Simulation summary

[B2GP-PLYP-D3(BJ)//ωB97X-D3(BJ)] electron-impact cracking of SbOF gas to SbO⁺ + F + 2e⁻ (remark: not checked against measurements): thermodynamic threshold (T = 0 K) = 12.58 eV
[B2GP-PLYP-D3(BJ)//ωB97X-D3(BJ)] gaseous AsH, name: arsenic monohydride (remark: not checked against measurements): vertical ionization potential = 9.48 eV, electron affinity at the fixed neutral geometry = 0.96 eV, adiabatic electron affinity Eea = 0.97 eV, vertical detachment energy of the anion = 0.97 eV